monoclinic Ca3 Pd2 Sn3 (C2/m) / DFT-r2SCAN / total DOS at the Fermi energy calculated with SOC 0.44 per eV per atom
tetragonal InTe (indium monotelluride) (P4/m) / r²SCAN+rVV10 / total DOS at the Fermi energy calculated with SOC 0.27 per eV per atom
Sc8Ge3Te4Se (R-3m) / DFT-r2SCAN / total DOS at the Fermi energy calculated with SOC 0.32 per eV per atom
hexagonal In3 Ir1 Sc3 Sn2 (P-62m) / DFT-r2SCAN / total DOS at the Fermi energy calculated with SOC 0.31 per eV per atom
Sr2BiMnSe5 (Cmc21) / r²SCAN+rVV10 / total DOS at the Fermi energy calculated with SOC 0.33 per eV per atom
monoclinic Co2 Pd1 Pt6 (C2/m) / DFT-r2SCAN / total DOS at the Fermi energy calculated with SOC 0.92 per eV per atom
orthorhombic Au1 La4 Sn8 (Pmm2) / DFT-r2SCAN / total DOS at the Fermi energy calculated with SOC 0.33 per eV per atom
orthorhombic Ga2 Ir1 Pd2 (Cmmm) / DFT-r2SCAN / total DOS at the Fermi energy calculated with SOC 0.16 per eV per atom
monoclinic Ag2 Au1 Ba8 Rh1 (P2/m) / DFT-r2SCAN / total DOS at the Fermi energy calculated with SOC 0.67 per eV per atom
triclinic Au4 Cu5 Ga1 (P-1) / DFT-r2SCAN / total DOS at the Fermi energy calculated with SOC 0.29 per eV per atom
monoclinic Co2 Sb1 Te3 (Pm) / DFT-r2SCAN / total DOS at the Fermi energy calculated with SOC 0.31 per eV per atom
orthorhombic Al4 Ca1 Hf1 Ni2 (Amm2) / DFT-r2SCAN / total DOS at the Fermi energy calculated with SOC 0.45 per eV per atom / E_coh (SOC) 4.47 eV per atom
MgAu2Zn (Fm-3m) / DFT-r2SCAN / total DOS at the Fermi energy calculated with SOC 0.24 per eV per atom
hexagonal Pd1 Pt1 Sn1 (P63/mmc) / DFT-r2SCAN / total DOS at the Fermi energy calculated with SOC 0.43 per eV per atom
hexagonal As1 Gd1 Pt1 (P63/mmc) / DFT-r2SCAN / total DOS at the Fermi energy calculated with SOC 0.19 per eV per atom
tetragonal Ge2 Pt1 Y1 Zn1 (I-4m2) / DFT-r2SCAN / total DOS at the Fermi energy calculated with SOC 0.20 per eV per atom